First-principles data

Within TPSS, potassium hexachloroplatinate (Fm-3m, No. 225) (fixed K$_2$PtBr$_6$ cell) is found to have a mean electron effective mass of 1.14 electron masses. Ga$_5$AlAs$_5$Sb (P3m1, No. 156) was studied in PET-OMat-S (machine-learned potential), where its shear modulus (Hill average) equals 34.34 GPa, its Young's modulus (Hill average) equals 85.60 GPa, its elastic constant C11 equals 104.8 GPa, its elastic constant C12 equals 36.81 GPa, its elastic constant C13 equals 25.28 GPa and its elastic constant C33 equals 122.0 GPa. α-lead(II) oxide was studied in PBEsol+D3, where its formation energy equals -1.1 eV per atom. As measured, it has a formation enthalpy of -217.3 kJ/mol (litharge, 298 K). barium scandium niobium oxide (BaSc$_2$NbO$_6$) (R32, No. 155) was studied in DFT-PBEsol, where its calculated band gap equals 0.0 eV. PtNiAl$_4$ intermetallic (I422, No. 97) was studied in MACE-MPA-0 (machine-learned potential), where its shear modulus (Hill average) equals 52.51 GPa, its Young's modulus (Hill average) equals 139.6 GPa, its elastic constant C11 equals 210.6 GPa, its elastic constant C12 equals 141.2 GPa, its elastic constant C13 equals 69.00 GPa and its elastic constant C33 equals 246.4 GPa. Ga4TeSe2S (P3m1) was studied in HSEsol, where its calculated smallest direct gap equals 1.292 eV. titanium tungsten oxide (TiWO$_5$) (Pmn2$_1$, No. 31) ((001) in-plane biaxial strain of +1.6%, no out-of-plane cell relaxation) was studied in DFT-PBE, where its mean distance to the nearest neighbour equals 1.806 Å, its shortest distance from O to its first shell of neighbours equals 1.678 Å and its longest distance from O to its first shell of neighbours equals 2.035 Å. hafnium silicate (I-4m2, No. 119) ((001) in-plane biaxial strain of +1.5%) was studied in RPBE, where its energy relative to the unstrained cell equals 4.339 meV/atom and its mean in-plane stress, positive in tension equals 3.834 GPa. NbW intermetallic (Cmmm, No. 65) was studied in DFT-PBEsol, where its density equals 13.99 g/cm³, its mean distance to the nearest neighbour equals 2.770 Å, its lattice constant a equals 3.197 Å, its lattice constant b equals 4.525 Å, its lattice constant c equals 4.540 Å and its shortest distance from W to another atom equals 2.770 Å. hafnium zirconium tantalum selenide (HfZr$_2$TaSe$_8$) (P2/m, No. 10) was studied in DFT (r2SCAN), where its density of states within about 0.4 eV of the Fermi level equals 0.245 states/eV per atom. Within DFT-PBE, LaTe (P63/mmc) is found to have a density of states within about 0.2 eV of the Fermi level of 0.754 states/eV per atom. NaScBi2As2 (Pmm2) was studied in DFT (r2SCAN) (remark: doubtful), where its density of states at the Fermi level equals 0.360 states/eV per atom.